Relaxed structures from a DFT study of Mo((CH3)3CN)2(N(CH3)2)2 adsorbed on Mo(321) precovered with 7.8 O per nm²

They can include metastable forms and reference structures, such as a clean host or a free molecule. Learned potentials proposed many of the starting structures, and made any amorphous part.

A slab (C12H30Mo100N4O13), relaxed in rev-vdW-DF2 with the first 45 atoms held:
159
Lattice="13.6343 0 0 -5.9991 12.2436 0 0 0 30" pbc="T T F"
Mo 0 0 6
Mo 2.363 1.36 6
Mo 4.727 2.721 6
Mo 7.09 4.081 6
Mo 9.453 5.442 6
Mo -1.818 6.802 6
Mo 0.545 8.162 6
Mo 2.909 9.523 6
Mo 5.272 10.883 6
Mo 9.271 0.291 6.841
Mo 11.635 1.652 6.841
Mo 0.364 3.012 6.841
Mo 2.727 4.373 6.841
Mo 5.09 5.733 6.841
Mo 7.453 7.093 6.841
Mo -3.818 8.454 6.841
Mo -1.454 9.814 6.841
Mo 0.909 11.175 6.841
Mo 4.908 0.583 7.683
Mo 7.272 1.943 7.683
Mo 9.635 3.304 7.683
Mo -1.636 4.664 7.683
Mo 0.727 6.025 7.683
Mo 3.09 7.385 7.683
Mo 5.454 8.745 7.683
Mo 7.817 10.106 7.683
Mo -3.454 11.466 7.683
Mo 0.545 0.875 8.525
Mo 2.909 2.235 8.525
Mo 5.272 3.595 8.525
Mo 7.635 4.956 8.525
Mo 9.998 6.316 8.525
Mo -1.272 7.677 8.525
Mo 1.091 9.037 8.525
Mo 3.454 10.397 8.525
Mo 5.817 11.758 8.525
Mo 9.817 1.166 9.366
Mo 12.18 2.526 9.366
Mo 0.909 3.887 9.366
Mo 3.272 5.247 9.366
Mo 5.636 6.608 9.366
Mo 7.999 7.968 9.366
Mo -3.272 9.328 9.366
Mo -0.909 10.689 9.366
Mo 1.454 12.049 9.366
Mo 3.114 0.116 10.184
Mo 5.453 1.46 10.247
Mo 7.814 2.828 10.195
Mo 10.164 4.181 10.23
Mo -1.08 5.534 10.22
Mo 1.258 6.91 10.198
Mo 3.623 8.267 10.204
Mo 6.001 9.63 10.192
Mo -5.26 10.996 10.203
Mo 1.113 1.77 11.034
Mo 3.461 3.139 11.042
Mo -3.073 7.196 11.047
Mo -0.698 8.559 11.041
Mo 12.369 0.393 11.089
Mo 5.814 4.51 11.055
Mo 8.181 5.853 11.067
Mo 1.629 9.924 11.097
Mo 3.993 11.285 11.075
Mo 7.954 0.661 11.949
Mo 10.321 2.017 11.881
Mo -0.941 3.362 11.933
Mo 1.445 4.754 11.885
Mo 3.781 6.17 11.889
Mo 6.168 7.51 11.942
Mo 8.539 8.853 11.904
Mo -2.7 10.19 11.861
Mo -0.381 11.557 11.928
Mo 6.096 2.451 12.697
Mo 10.791 5.066 12.712
Mo 4.227 9.164 12.742
Mo 6.599 10.493 12.732
Mo -4.6 11.893 12.658
Mo 3.611 1.029 12.792
Mo 8.346 3.714 12.772
Mo -0.548 6.391 12.763
Mo 1.786 7.8 12.771
Mo -2.54 8.072 13.445
Mo 12.915 1.161 13.53
Mo 1.548 2.616 13.514
Mo 3.986 3.981 13.571
Mo 6.239 5.507 13.561
Mo 8.711 6.689 13.599
Mo 4.375 12.085 13.629
Mo 1.969 10.667 13.698
Mo -0.333 9.376 13.761
Mo 1.868 5.501 14.232
O 5.268 10.184 14.24
O 7.768 11.488 14.211
O 4.752 2.179 14.285
O 9.533 4.575 14.266
O 2.904 8.791 14.253
Mo -4.698 9.676 14.323
Mo 5.876 0.415 14.428
Mo 8.359 1.32 14.399
Mo 10.63 2.753 14.353
Mo -0.586 4.134 14.438
Mo -2.214 10.998 14.375
Mo 4.041 6.943 14.484
Mo 6.452 8.317 14.607
O 11.482 0.992 14.945
O -3.876 7.931 14.919
O 4.825 5.165 15.012
O 7.282 6.522 15.011
O 1.23 3.836 15.181
O 11.774 3.788 15.695
O 7.606 9.272 15.731
H 0.552 6.867 15.828
O 5.011 7.853 15.85
H -3.995 12.027 15.845
H 7.693 3.587 15.923
H 1.88 8.087 16.046
N -0.09 8.888 15.97
N -1.27 11.707 16.006
N 7.324 0.815 16.061
Mo 0.749 10.97 16.062
H 3.996 11.371 16.233
H 3.156 1.803 16.269
H -1.696 7.528 16.312
C 0.858 7.823 16.329
H -2.143 9.242 16.438
H 9.67 2.083 16.479
H 6.058 3.218 16.498
C -1.344 8.521 16.648
C 7.118 3.202 16.785
H 4.266 9.706 16.809
C -3.621 11.64 16.817
H -3.704 10.541 16.859
C 3.758 10.661 17.036
C 3.712 1.437 17.145
H 4.694 1.914 17.127
N 2.324 10.464 17.13
C -2.194 12.148 17.107
C 7.598 1.797 17.184
C 9.119 1.849 17.416
H 0.826 7.618 17.415
H 7.266 3.914 17.613
H -4.328 12.031 17.567
H -1.191 8.469 17.744
H 9.512 0.895 17.786
H 3.174 1.761 18.049
H 4.171 11.052 17.986
H 9.374 2.653 18.122
C 1.964 9.86 18.407
C -1.75 11.544 18.447
C 6.99 1.387 18.528
H 5.901 1.47 18.544
H 2.479 8.891 18.548
H 0.877 9.687 18.481
H -1.913 10.458 18.453
H -0.692 11.735 18.655
H 7.283 0.359 18.787
H 2.256 10.518 19.248
H 7.381 2.053 19.313
H -2.341 11.977 19.269

A slab (Mo99O13), relaxed in rev-vdW-DF2 with the first 45 atoms held:
112
Lattice="13.6343 0 0 -5.9991 12.2436 0 0 0 30" pbc="T T F"
Mo 0 0 6
Mo 2.363 1.36 6
Mo 4.727 2.721 6
Mo 7.09 4.081 6
Mo 9.453 5.442 6
Mo -1.818 6.802 6
Mo 0.545 8.162 6
Mo 2.909 9.523 6
Mo 5.272 10.883 6
Mo 9.271 0.291 6.841
Mo 11.635 1.652 6.841
Mo 0.364 3.012 6.841
Mo 2.727 4.373 6.841
Mo 5.09 5.733 6.841
Mo 7.453 7.093 6.841
Mo -3.818 8.454 6.841
Mo -1.454 9.814 6.841
Mo 0.909 11.175 6.841
Mo 4.908 0.583 7.683
Mo 7.272 1.943 7.683
Mo 9.635 3.304 7.683
Mo -1.636 4.664 7.683
Mo 0.727 6.025 7.683
Mo 3.09 7.385 7.683
Mo 5.454 8.745 7.683
Mo 7.817 10.106 7.683
Mo -3.454 11.466 7.683
Mo 0.545 0.875 8.525
Mo 2.909 2.235 8.525
Mo 5.272 3.595 8.525
Mo 7.635 4.956 8.525
Mo 9.998 6.316 8.525
Mo -1.272 7.677 8.525
Mo 1.091 9.037 8.525
Mo 3.454 10.397 8.525
Mo 5.817 11.758 8.525
Mo 9.817 1.166 9.366
Mo 12.18 2.526 9.366
Mo 0.909 3.887 9.366
Mo 3.272 5.247 9.366
Mo 5.636 6.608 9.366
Mo 7.999 7.968 9.366
Mo -3.272 9.328 9.366
Mo -0.909 10.689 9.366
Mo 1.454 12.049 9.366
Mo 3.112 0.122 10.194
Mo 5.456 1.476 10.23
Mo 7.818 2.836 10.199
Mo 10.168 4.188 10.236
Mo -1.076 5.535 10.218
Mo 1.265 6.913 10.209
Mo 3.636 8.258 10.207
Mo 6.008 9.625 10.197
Mo -5.261 10.993 10.207
Mo 1.109 1.768 11.031
Mo -0.697 8.563 11.032
Mo 12.369 0.398 11.099
Mo 3.464 3.136 11.06
Mo 5.807 4.512 11.073
Mo 8.183 5.858 11.078
Mo -3.067 7.205 11.061
Mo 1.666 9.926 11.09
Mo 4.014 11.283 11.082
Mo 7.996 0.665 11.908
Mo 10.329 2.032 11.898
Mo -0.931 3.373 11.944
Mo 1.457 4.745 11.893
Mo 3.786 6.166 11.91
Mo 8.549 8.862 11.927
Mo -2.704 10.221 11.888
Mo -0.352 11.592 11.901
Mo 6.174 7.512 11.963
Mo 6.064 2.424 12.691
Mo 10.801 5.074 12.715
Mo -4.627 11.916 12.668
Mo 3.58 1.038 12.79
Mo 8.334 3.73 12.779
Mo -0.531 6.393 12.802
Mo 1.788 7.767 12.803
Mo 4.246 9.165 12.756
Mo 6.598 10.501 12.752
Mo 12.896 1.178 13.54
Mo 1.552 2.609 13.517
Mo -2.513 8.073 13.474
Mo -0.31 9.405 13.502
Mo 4.021 3.931 13.623
Mo 6.25 5.491 13.581
Mo 8.715 6.702 13.613
Mo 2.016 10.647 13.604
Mo 4.35 12.088 13.672
Mo 6.041 0.214 14.232
Mo 1.873 5.488 14.24
Mo -2.185 11 14.214
O 7.76 11.501 14.223
Mo 8.368 1.34 14.273
O 4.805 2.08 14.303
O 9.531 4.596 14.253
O 2.893 8.808 14.265
O 5.256 10.202 14.263
Mo 10.604 2.748 14.377
Mo -4.671 9.707 14.355
Mo -0.596 4.138 14.467
Mo 4.015 6.936 14.493
Mo 6.446 8.329 14.657
O -3.853 7.949 14.927
O 11.471 0.99 14.952
O 4.834 5.166 15.024
O 7.283 6.532 15.019
O 1.226 3.828 15.166
O 11.729 3.805 15.686
O 7.626 9.285 15.728
O 5.014 7.857 15.842
